First-principles data

Task: estimate the HSE06 on r2SCAN+rVV10 geometries result for a SrTiO3–BaZrO3 perovskite superlattice with (001) orientation (1 and 1 cation planes in turn, stress-free) (remark: not checked against measurements).
Answer: energy of formation from the perovskites, 0.5 SrTiO3 + 0.5 BaZrO3 140.4 meV per formula unit